| Formula | Case | Method | Remark | Result |
|---|---|---|---|---|
| gas-phase reaction MoOF4 + SiH3NHSiH3 → Mo(N(SiH3)2)(OH)F4 | second reactant: a molecular model of an imide bridge; surface modeled: silicon nitride | transition-state theory with Eckart tunneling on ωB97M-V//ωB97X-D3(BJ) | not checked against measurements | log10 of the per-collision reaction probability at 100 °C in the high-pressure limit -27.1; log10 of the per-collision reaction probability at 200 °C in the high-pressure limit -22.7; log10 of the per-collision reaction probability at 300 °C in the high-pressure limit -19.8; log10 of the per-collision reaction probability at 400 °C in the high-pressure limit -17.7 |
| clean molybdenum (110) surface | reaction Mo(C6H6)2 → C12H11Mo* + H* (by C-H scission) at a full inhibitor layer of acetic acid (bound by AcOH → C2H3O* + O* + ½ H2; 3.9 per nm²), 1.54 nm² supercell, gas pressure 10 Pa | transition-state theory on optB88-vdW//r2SCAN+rVV10 | not checked against measurements; a structure isn't fully relaxed; the top may be a constrained point on the way into the layer; with estimated vibrations | base-10 logarithm of the reactive sticking coefficient, 250 °C -14.6 |
| ligand redistribution SiCl(CH3)3(g) + BH3(g) → SiH(CH3)3(g) + BH2Cl(g) | - | transition-state theory with Eckart tunneling on ωB97M-V//ωB97X-D3(BJ) | not checked against measurements | log10 of the per-collision reaction probability at 100 °C in the high-pressure limit -11.6; log10 of the per-collision reaction probability at 200 °C in the high-pressure limit -10.1; log10 of the per-collision reaction probability at 300 °C in the high-pressure limit -9.1; log10 of the per-collision reaction probability at 400 °C in the high-pressure limit -8.3 |
| TiN (100), bare | reaction [C4H7O]* + MoCl5 → Cl* + [C4H7O]MoCl4* at a full inhibitor layer of butanal (bound by butanal → C4H7O* + ½ H2; 5.6 per nm²), less one molecule per cell,, 1.78 nm² supercell, gas pressure 10 Pa | transition-state theory on r2SCAN+rVV10 | not checked against measurements; an upper limit; with estimated vibrations | base-10 logarithm of the reactive sticking coefficient, 400 °C 0.0 |
| gas-phase reaction WCl5 + Si(OH)2(OSiH3)2 → W(OSi(OH)(OSiH3)2)Cl4 + HCl | second reactant: a molecular model of a geminal silanol; surface modeled: silica | transition-state theory with Eckart tunneling on ωB97M-V//ωB97X-D3(BJ) | not checked against measurements; overstated, as the saddle lies below the reactants; strong spin-orbit coupling is left out | log10 of the per-collision reaction probability at 100 °C in the high-pressure limit -4.7; log10 of the per-collision reaction probability at 200 °C in the high-pressure limit -5.2; log10 of the per-collision reaction probability at 300 °C in the high-pressure limit -5.5; log10 of the per-collision reaction probability at 400 °C in the high-pressure limit -5.7 |
| gas-phase reaction Mo(MeCp)(CO)2(NO) + SiH(NH2)3 → MoH(CO)2(NO) + Si(NH2)3(cyclo[C(CH3)CHCHCHCH]) | second reactant: a molecular model of a hydride on nitride; surface modeled: silicon nitride | transition-state theory with Eckart tunneling on ωB97M-V//ωB97X-D3(BJ) | not checked against measurements; in ωB97M-V at 300 °C it's limited by the products' separation, so only an upper bound; another of the model's groups binds in the highest saddle, which may lie too low | log10 of the per-collision reaction probability at 100 °C in the high-pressure limit -41.1; log10 of the per-collision reaction probability at 200 °C in the high-pressure limit -32.0; log10 of the per-collision reaction probability at 300 °C in the high-pressure limit -26.1; log10 of the per-collision reaction probability at 400 °C in the high-pressure limit -22.0 |
| gas-phase reaction HfCp2Cl2 + Si(O)(OSiH3)2 → Hf(OSi(OSiH3)2(cyclo[CHCHCHCHCH]))CpCl2 | second reactant: a molecular model of a silanone, which is an Si=O; surface modeled: silica | transition-state theory with Eckart tunneling on ωB97M-V//ωB97X-D3(BJ) | not checked against measurements | log10 of the per-collision reaction probability at 100 °C in the high-pressure limit -14.1; log10 of the per-collision reaction probability at 200 °C in the high-pressure limit -12.6; log10 of the per-collision reaction probability at 300 °C in the high-pressure limit -11.6; log10 of the per-collision reaction probability at 400 °C in the high-pressure limit -10.9 |
| a-SiO2 slab with 4.1 surface OH per nm² | reaction [C4H9O3P]H* + MoCl5 → [C4H9O3P]MoCl4* + HCl at a full inhibitor layer of butylphosphonic acid (bound by BuPO3H2 + OH* → PC4H10O3* + H2O; 3.4 per nm²), less one molecule per cell,, 1.45 nm² supercell, gas pressure 10 Pa | transition-state theory on r2SCAN+rVV10 | not checked against measurements; no saddle was found; one patch of a glass that a learned potential made; the products lie above the transition state; the slab has a lower form; with estimated vibrations | base-10 logarithm of the reactive sticking coefficient, 400 °C -1.0 |
| amorphous Si3N4 surface with 4.3 NH2 nm⁻² and 4.3 NH nm⁻² | reaction Mo(PhEt)2 → Mo(PhEt)* + PhEt (Mo(PhEt)2 = bis(ethylbenzene)molybdenum), 1.16 nm² supercell, gas pressure 10 Pa | transition-state theory on r2SCAN+rVV10 | this method missed its lab check on sticking probabilities; a lower path may exist; a structure isn't fully relaxed; an upper limit; from a constrained structure, not a true saddle; its edge-sharing tetrahedra may be unusually reactive; one patch of a glass that a learned potential made; the slab has a lower form; with estimated vibrations | base-10 logarithm of the reactive sticking coefficient, 250 °C -16.1 |
| the gas-phase ligand exchange TiBr4 + Al(CH3)3 → Ti(CH3)Br3 + Al(CH3)2Br | - | transition-state theory with Eckart tunneling on ωB97M-V//ωB97X-D3(BJ) | not checked against measurements; overstated, as the saddle lies below the reactants | log10 of the per-collision reaction probability at 100 °C in the high-pressure limit -4.7; log10 of the per-collision reaction probability at 200 °C in the high-pressure limit -4.9; log10 of the per-collision reaction probability at 300 °C in the high-pressure limit -4.9; log10 of the per-collision reaction probability at 400 °C in the high-pressure limit -4.9 |
| gas-phase reaction CH3CH2OH + SiH(OSiH3)3 → H2 + Si(OSiH3)3(OCH2CH3) | second reactant: a molecular model of a hydride; surface modeled: silica | transition-state theory with Eckart tunneling on ωB97M-V//ωB97X-D3(BJ) | not checked against measurements | log10 of the per-collision reaction probability at 100 °C in the high-pressure limit -21.2; log10 of the per-collision reaction probability at 200 °C in the high-pressure limit -18.1; log10 of the per-collision reaction probability at 300 °C in the high-pressure limit -16.0; log10 of the per-collision reaction probability at 400 °C in the high-pressure limit -14.5 |
| a-Al2O3 slab with 7.2 surface OH per nm² | reaction [C4H12NSi]* + Mo(PhEt)2 → [C4H12NSi]Mo(PhEt)* + PhEt (Mo(PhEt)2 = bis(ethylbenzene)molybdenum) at a full inhibitor layer of bis(dimethylamino)dimethylsilane (bound by SiMe2(NMe2)2 + H* → SiC4H12N* + C2H7N; 1.8 per nm²), 1.11 nm² supercell, gas pressure 10 Pa | transition-state theory on optB88-vdW//r2SCAN+rVV10 | not checked against measurements; from a constrained structure, not a true saddle; one patch of a glass that a learned potential made; the slab has a lower form; with estimated vibrations | base-10 logarithm of the reactive sticking coefficient, 250 °C -20.2 |
| reaction SiHCl3(g) + Si2Cl6(g) → SiHCl2SiCl3(g) + SiCl4(g) | - | transition-state theory with Eckart tunneling on ωB97M-V//ωB97X-D3(BJ) | not checked against measurements | log10 of the per-collision reaction probability at 100 °C in the high-pressure limit -46.3; log10 of the per-collision reaction probability at 200 °C in the high-pressure limit -37.7; log10 of the per-collision reaction probability at 300 °C in the high-pressure limit -32.1; log10 of the per-collision reaction probability at 400 °C in the high-pressure limit -28.2 |
| ligand redistribution TaF5(g) + Al(CH3)3(g) → Ta(CH3)F4(g) + Al(CH3)2F(g) | - | transition-state theory with Eckart tunneling on ωB97M-V//ωB97X-D3(BJ) | not checked against measurements; in ωB97M-V at 300 °C it's limited by collisions, so only an upper bound; overstated, as the saddle lies below the reactants | log10 of the per-collision reaction probability at 100 °C in the high-pressure limit 0.0; log10 of the per-collision reaction probability at 200 °C in the high-pressure limit 0.0; log10 of the per-collision reaction probability at 300 °C in the high-pressure limit 0.0; log10 of the per-collision reaction probability at 400 °C in the high-pressure limit -0.1 |
| ligand redistribution RuF5(g) + Si2H6(g) → RuHF4(g) + SiH3SiH2F(g) | - | transition-state theory with Eckart tunneling on ωB97M-V//ωB97X-D3(BJ) | not checked against measurements; in ωB97M-V at 300 °C it's limited by collisions, so only an upper bound; overstated, as the saddle lies below the reactants | log10 of the per-collision reaction probability at 100 °C in the high-pressure limit 0.0; log10 of the per-collision reaction probability at 200 °C in the high-pressure limit 0.0; log10 of the per-collision reaction probability at 300 °C in the high-pressure limit -0.2; log10 of the per-collision reaction probability at 400 °C in the high-pressure limit -0.6 |
| the gas-phase silylation RhCl(CO)2 + SiH2Cl2 → Rh(SiHCl2)(CO)2 + HCl | - | transition-state theory with Eckart tunneling on ωB97M-V//ωB97X-D3(BJ) | not checked against measurements; a lower saddle may exist | log10 of the per-collision reaction probability at 100 °C in the high-pressure limit -5.4; log10 of the per-collision reaction probability at 200 °C in the high-pressure limit -5.4; log10 of the per-collision reaction probability at 300 °C in the high-pressure limit -5.3; log10 of the per-collision reaction probability at 400 °C in the high-pressure limit -5.3 |